DFT results

LAK run on MoNbAl6 intermetallic in Cmmm, no. 65 finished: ΔEf = -0.41 eV/atom
r2SCAN run on PdCuZnAl intermetallic in P4mm, no. 99 finished: ΔEf = -0.47 eV/atom
PBEsol run on lithium bismuth titanium oxide LiBiTi2O6 in P4mm, no. 99 finished: ΔEf = -2.51 eV/atom
r2SCAN run on CGe8Si3 in P3m1, no. 156 finished: ΔEf = 0.26 eV/atom
r2SCAN+SOC run on Be2Zn3CdS4Te2 in P1, no. 1 finished: ΔEf = -0.79 eV/atom
optB88-vdW run on Ga2IClBr4 in P1, no. 1 (remark: doubtful: it includes the strain energy of another functional's geometry) finished: ΔEf = -1.01 eV/atom
SevenNet-0 (machine-learned potential) run on tin magnesium selenide SnMgSe2 in P63mc, no. 186 (remark: doubtful: it includes the strain energy of another functional's geometry) finished: ΔEf = -0.75 eV/atom
MACE-MPA-0 (machine-learned potential) run on MgGe3S2Se2 in R-3m finished: ΔEf = -0.47 eV/atom
PET-MAD-S 1.6+D3(BJ) (machine-learned potential) run on CsPbSb in P63mc finished: ΔEf = -0.48 eV/atom
HSE06 run on gallium aluminum antimonide GaAlSb2 in R3m, no. 160 (remark: doubtful: it includes the strain energy of another functional's geometry) finished: ΔEf = -0.26 eV/atom
PBEsol run on TiCr5 in C2/m finished: ΔEf = 0.00 eV/atom
PBEsol run on zinc cadmium sulfide Zn3CdS4 in P-43m, no. 215 finished: ΔEf = -0.77 eV/atom
PET-OMat-S (machine-learned potential) run on half-Heusler MgCuSb finished: ΔEf = -0.26 eV/atom
PBEsol run on Ru3PtAl4 intermetallic in Pmmm, no. 47 finished: ΔEf = -0.80 eV/atom
PBEsol run on beryllium mercury sulfide BeHgS2 in P-4m2, no. 115 finished: ΔEf = -0.58 eV/atom
rev-vdW-DF2 run on hafnium zirconium tantalum nitride HfZr2TaN4 in P3m1, no. 156 finished: ΔEf = -1.85 eV/atom
PBEsol run on NaAgCdSiO4 in I-4, no. 82 finished: ΔEf = -1.67 eV/atom
PET-MAD-S 1.6 (machine-learned potential) run on rubidium hafnium bromide Rb2HfBr6 in I4/m, no. 87 finished: ΔEf = -2.00 eV/atom
HSE06 run on SrMgAgZn intermetallic in R3m, no. 160 finished: ΔEf = -0.19 eV/atom
PBEsol run on palladium nickel silicide PdNiSi2 in Pmn21, no. 31 finished: ΔEf = -0.56 eV/atom
PBEsol run on In2Al3As3P2 in Imm2 finished: ΔEf = -0.35 eV/atom
LDA run on PdSnS3 in C2/m (remark: doubtful: it includes the strain energy of another functional's geometry) finished: ΔEf = -0.42 eV/atom
optB88-vdW run on SnC2N2S2 in P-1, no. 2 (remark: doubtful: it includes the strain energy of another functional's geometry) finished: ΔEf = 0.00 eV/atom
SCAN+rVV10 run on LaSb2O4Cl in P4/mmm, no. 123 finished: ΔEf = -2.22 eV/atom
optB88-vdW run on calcium bromide CaBr2 in Fm-3m, no. 225 (remark: doubtful: it includes the strain energy of another functional's geometry) finished: ΔEf = -2.35 eV/atom [experiment: CaBr2 (Pnnm): formation enthalpy -682.8 kJ/mol]
r2SCAN run on YSF in Pnma, no. 62 finished: ΔEf = -3.35 eV/atom
PET-MAD-S 1.6 (machine-learned potential) run on NaLi3Be2TeS3 in Cm, no. 8 finished: ΔEf = -1.20 eV/atom
r2SCAN run on BaEu4La in P4/mmm finished: ΔEf = 0.03 eV/atom
r2SCAN+D4 run on potassium sodium selenide KNaSe in P4/nmm, no. 129 finished: ΔEf = -1.29 eV/atom
RPA@r2SCAN run on potassium gold carbide KAuC2 in P4/mmm, no. 123 finished: ΔEf = 0.15 eV/atom
r2SCAN run on titanium zinc germanide Ti3Zn2Ge in P4/mmm, no. 123 finished: ΔEf = -0.31 eV/atom
r2SCAN-L run on NbIrCu4 intermetallic in F-43m, no. 216 finished: ΔEf = -0.14 eV/atom